Computed values

Q: What does LAK give for V_O in TiN(001)/a-HfO₂/TiN(001) with 5.2 additional O/nm² (site in the amorphous HfO₂ film with 4 Hf bonds, 8.0 Å from the electrode's outermost plane at interface 2, 8.6×10¹³ cm⁻²) (remark: one site in one model; only metastable here; includes a wider rearrangement of the stack; not checked against measurements)?
A: The formation energy with the electron reservoir at the electrode Fermi level and O₂ molecules as the atomic reservoir is 5.01 eV, the energy of O uptake by the electrode from this site onto an interior N site, the N relocating towards or into the interface (negative when downhill) is 5.64 eV and the segregation energy of this site's O to the nearer interface (negative = segregation favored) is 3.40 eV.